Formula	Space group	System	Functional	Remark	Result
β-phase Si3N4(0001) with surface group densities of 6.0 nm⁻² (NH2) and 6.0 nm⁻² (NH)	-	reaction N-SiH2I* + NH3 → N-SiH2(NH2)* + HI (co-reactant's ligand exchange; following N-H* + SiH2I2 → N-SiH2I* + HI; the grafted Si is bonded to one NH of the surface), 1.50 nm² surface cell	transition-state theory on r²SCAN+rVV10	this method missed its lab check on barriers; the products lie above the transition state	common logarithm of the barrier-crossing frequency per free site, in s⁻¹, from the gas at 1 Torr and 100 °C 0.0; common logarithm of the barrier-crossing frequency per free site, in s⁻¹, from the gas at 1 Torr and 200 °C 0.4; common logarithm of the barrier-crossing frequency per free site, in s⁻¹, from the gas at 1 Torr and 300 °C 0.7; common logarithm of the barrier-crossing frequency per free site, in s⁻¹, from the gas at 1 Torr and 400 °C 0.9; log10 k (s⁻¹) for barrier crossing from the adsorbed state, 100 °C 5.8; log10 k (s⁻¹) for barrier crossing from the adsorbed state, 200 °C 7.0
CH2CNH* on Al-terminated RuAl(100)	-	-	optB88-vdW//rev-vdW-DF2	the same calculation in rev-vdW-DF2 missed its lab check on binding energies	harmonic-oscillator adsorption free energy at 10 Pa, 200 °C -1.11 eV; harmonic-oscillator adsorption free energy at 10 Pa, 300 °C -0.82 eV; harmonic-oscillator adsorption free energy at 10 Pa, 400 °C -0.54 eV
OsLa3	Pnma	r2SCAN-relaxed structure, c < a < b	r²SCAN with spin–orbit coupling + Boltzmann transport with a constant relaxation time	the same calculation in r2SCAN missed its lab check on Hall coefficients for a constant mean free path	ordinary Hall coefficient for B ∥ a and ω_cτ ≪ 1 at 295 K (R_H < 0 for electrons) -6.49 ×10⁻¹⁰ m³/C; low-field ordinary Hall constant at 295 K for a field applied along the b direction (positive if hole-like) 1.34 ×10⁻¹⁰ m³/C; low-field ordinary Hall coefficient R_H at 295 K for B ∥ c -38.6 ×10⁻¹⁰ m³/C; orientationally averaged weak-field ordinary Hall coefficient at 295 K -14.6 ×10⁻¹⁰ m³/C
polar orthorhombic (Pca21) Hf0.5Zr0.5O2 with Ga on 12.5% of the cation sites and compensating vacancies on 3.12% of the O sites	-	Hf14Zr14Ga4O62 SQS (one configuration), (001) film, in-plane strain -2% biaxial, single domain, long axis labelled 1, polarization axis labelled 3 with its sense taken from the fluorite parent	r²SCAN+rVV10	not checked against measurements	elastic tensor component C44 76 GPa; elastic tensor component C55 67 GPa; elastic tensor component C66 96 GPa
gaseous ZnCl(OPh)⁺	-	doublet, cation of: chloro(phenoxo)zinc	ωB97X-D3(BJ)	-	ZPVE 2.612 eV
reaction Rh(CH2CHCH2)(CO)2* + O* → Rh(CO)2* + CH2CHCH2O* on the Rh(111) surface	-	-	RPBE//rev-vdW-DF2	the saddle is only one stage's, and another may be higher; DFT didn't follow the whole path	E_act vs. separately adsorbed reactants 1.81 eV
manganese–palladium neutral-atom pair in isolation	-	lowest electronic state found, relative to the separated-atom limit	scalar-relativistic MP2	not checked against measurements	interatomic potential energy U(r) at r = 1.3 Å 25.95 eV; interatomic potential energy U(r) at r = 1.5 Å 11.29 eV; interatomic potential energy U(r) at r = 1.8 Å 1.310 eV; interatomic potential energy U(r) at r = 2 Å -0.790 eV
a-InGaO (In:Ga = 1:2)	-	O atom (bonded to 2 In and 1 Ga; 3.61 Å from the defect) at an O vacancy holding one H (charge -1; as H on metal; the missing O was bonded to 4 In; nearest metals In at 2.0 Å, In at 2.1 Å, In at 2.2 Å, In at 2.8 Å and Ga at 3.3 Å)	DFT-r2SCAN	not checked against measurements; a learned potential made the glass; metals trap two of the electrons, and in HSE06 such forms are almost never as stable as charge +1; without the cell's charged background, about 0.2 eV higher per unit of positive charge; with the core hole its sign may differ	initial-state O 1s core-level shift (CLS) from the mean O binding energy in the defect-free film -0.56 eV; ΔE_B(O 1s, initial state) with respect to the same site in the defect-free cell -0.30 eV
C-doped GaAs (F-43m, 6.9×10²⁰ cm⁻³, 3.12% of As sites substituted)	-	neutral dopants in a periodic supercell, undoped r2SCAN lattice parameters, without SOC	LAK on r²SCAN geometries	not checked against measurements	dopant scattering strength for holes 0.27 eV from the band edge at scattering vector 0.55 Å⁻¹, as rms matrix element times cell volume 48 eV Å³
amorphous InGaZnO4 with 6.9 OH per nm²	-	reaction O-H* + O-Hf(NEtMe)3* → (O)2Hf(NEtMe)2* + HNEtMe (later ligand exchange; following O-H* + Hf(NEtMe)4 → O-Hf(NEtMe)3* + HNEtMe; the grafted Hf is bonded to two O of the surface), 1.16 nm² cell	RPBE//r²SCAN+rVV10	not checked against measurements; may be largely strain; one patch of a glass that a learned potential made; other bonds change too	ΔE_rxn (separated products) 1.52 eV; ΔE_des of the gaseous product 0.75 eV
gas-phase dissociative electron attachment e⁻ + Pt(CO)3(NH3) → Pt(CO)2(NH3)⁻ (as loosely held pieces) + CO	-	-	r²SCAN-D4//ωB97X-D3(BJ)	not checked against measurements	minimum energy thermochemically required for the reaction at 0 K 0.09 eV
diamond cubic Si	Fd-3m	Ta on Si's site, charge -1, 2 unpaired electrons, no free-carrier scattering, 1e20 defects/cm³, 300 K, relaxation-time approximation	PBEsol (partly with r²SCAN force constants) + T-matrix and Boltzmann transport	the same calculation in r2SCAN missed its lab check on dopants that give free carriers; leaves out scattering by the defect's spin or reorientation; from a small supercell, whose images affect the defect strongly	frequency up to which the spectral thermal conductivity integrates to 50% of κ_lat 2.6 THz; mean free path below which phonons carry 50% of the heat 96 nm
gaseous HfF2Cl	-	name: chlorodifluorohafnium	r²SCAN-D4//ωB97X-D3(BJ)	not checked against measurements	vertical ionization energy 8.36 eV; adiabatic ionization energy 7.96 eV; vertical electron affinity 1.07 eV; adiabatic electron affinity (AEA) 1.06 eV; anion vertical electron detachment energy (VEDE) 1.19 eV
amorphous SiO2 surface with 4.1 OH groups per nm²	-	band of the rock of CH3 bonded to O (4 modes per cell) at the reacting site after the step O-H* + Si(nPr)(OMe)3 → O-Si(nPr)(OMe)2* + MeOH, cell area 1.5 nm²	r²SCAN+rVV10	not checked against measurements; one small patch, and a learned potential made the glass; the product may have lower forms	integrated IR absorption intensity per cell, polarised along the surface normal 18 km/mol
aqueous half-reaction [VO(H2O)5]²⁺ + e⁻ ⇌ [V(OH)2(H2O)4]⁺	-	-	PBE0-D3(BJ)/SMD//B3LYP-D4 with no outer waters and a literature proton hydration energy	the same calculation in ωB97M-V/SMD missed its lab check; the method's mean absolute error on like measurements is 0.38 V	standard reduction potential vs. SHE 0.47 V
gas-phase dissociative ionization e⁻ + CF3C≡CF → CF3⁺ + C2F + 2 e⁻	-	parent molecule: tetrafluoropropyne	PBE0-D3(BJ)//ωB97X-D3(BJ)	-	minimum energy thermochemically required for the reaction at 0 K 14.36 eV
Ti(HF)(NH)F/TiN(100) with mixed N/Ti termination	-	-	rev-vdW-DF2	this method missed its lab check; some starts fell apart, so it may be short-lived	formation energy ΔE_f with respect to solid titanium and gaseous HF, NH3 and H2 -2.92 eV
toluene adsorbed on hydroxylated α-Al2O3(0001), with 15.3 bridging OH per nm²	-	molecular adsorption, coverage 0.73 nm⁻²	RPBE-D3//r²SCAN+rVV10	not checked against measurements	E_ad (negative values indicate attraction to the surface) -0.67 eV
non-crystalline In–Ga–Zn oxide with [In]:[Ga]:[Zn] = 1:3:2	-	O atom (bonded to 3 In; to 2 In and 1 Zn without the defect; 2.00 Å from the defect) at an O vacancy (charge +2; the missing O was bonded to 2 In and 2 Zn; nearest metals In at 2.0 Å, In at 2.2 Å, Zn at 2.7 Å, Zn at 3.2 Å and Zn at 3.7 Å)	HSE06 on r²SCAN geometries	such values missed their lab check; a learned potential made the glass	NQCC C_Q for ¹⁷O 7.50 MHz
silver (Ag)	Fm-3m	Sb on Ag's site at the intrinsic stacking fault on (111)	RPBE on rescaled r²SCAN geometries (VASP)	not checked against measurements	ΔE_seg (site adjacent to the fault plane, nearest position, negative = segregation favored) -0.032 eV
the reaction SiH2CH3* → CH3* + SiH2* on Ni-terminated δ-Ni2Si(100) (axes b < a < c)	-	-	optB88-vdW//rev-vdW-DF2	not checked against measurements	reaction energy with each species adsorbed separately 0.80 eV
Σ57 (227)[1-10] symmetric tilt grain boundary in fcc Cu	-	-	r²SCAN + Landauer transport	this method missed its lab check; a lower structure may exist	AR 0.0958 fΩ m²; 1 − T̄ (T̄ = mean electron transmission probability) 9.80 %; Landauer G/A 1.023 ×10¹⁵ S/m²
clean (0001) surface of ruthenium	-	reaction C4H11OSi* + H2O → SiMe3(OMe) + OH* at a full inhibitor layer of methoxytrimethylsilane (bound by SiMe3(OMe) → SiC4H11O* + ½ H2; 2.5 per nm²), at a gas pressure of 10 Pa, in a 1.57 nm² simulation cell	transition-state theory on r²SCAN+rVV10	this method missed its lab check on layers' densities and losses; some of the layer's molecules broke further as it was packed	log10 of the reverse rate constant in s⁻¹ at 250 °C 5.9; Arrhenius activation energy for product desorption into the gas phase at 250 °C 0.85 eV; log10 of the attempt frequency for desorption of the volatile product in s⁻¹ at 250 °C 18.4; lg(k_des/s⁻¹) for gaseous product desorption, T = 250 °C 10.2; log10 of the reaction probability per surface collision at 250 °C -6.5
interstitial H in amorphous Ga-Zn oxide (Ga:Zn = 1:2)	-	28 sampled sites that can trap electrons, Fermi level at the conduction band minimum	DFT-HSE06	a learned potential made the glass	fraction of sites with stable charge state +1 100 %